DFT results

r2SCAN predicts that C(O) in monoclinic hafnium(IV) oxide in P2_1/c (threefold O site, charge +4, C relaxed off the site, like an interstitial beside a vacancy) has an interatomic distance between C and the 4th nearest of the oxygen atoms neighboring it or its starting position of 2.79 Å, a C–O stretching force constant for the 4th nearest O among the neighbors of C and of its initial site of 0.8 eV/Å², an interatomic distance between C and the 5th nearest of the oxygen atoms neighboring it or its starting position of 2.80 Å and a C–O stretching force constant for the 5th nearest O among the neighbors of C and of its initial site of 1.3 eV/Å².
r2SCAN predicts that C(Zn) in wurtzite zinc monoxide (charge +2, C relaxed off the site) has an interatomic distance from C to each of its 3 nearest O among the neighbours of C and of its original site of 1.31 Å and an interatomic distance between C and the 4th nearest of the oxygen atoms neighboring it or its starting position of 2.63 Å.
r2SCAN gives C(Sn) in cassiterite (tin(IV) oxide) (neutral, C relaxed off the site, like an interstitial beside a vacancy) an interatomic distance between C and the 6th nearest of the oxygen atoms neighboring it or its starting position of 3.03 Å and a C–O stretching force constant for the 6th nearest O among the neighbors of C and of its initial site of -0.5 eV/Å².
PBEsol predicts that C(Zr) in monoclinic zirconium(IV) oxide in P2_1/c (neutral, C relaxed off the site, like an interstitial beside a vacancy) has an interatomic distance between C and the 7th nearest of the oxygen atoms neighboring it or its starting position of 3.32 Å, a C–O stretching force constant for the 7th nearest O among the neighbors of C and of its initial site of -0.6 eV/Å², an interatomic distance between C and the 8th nearest of the oxygen atoms neighboring it or its starting position of 3.35 Å and a C–O stretching force constant for the 8th nearest O among the neighbors of C and of its initial site of -0.5 eV/Å².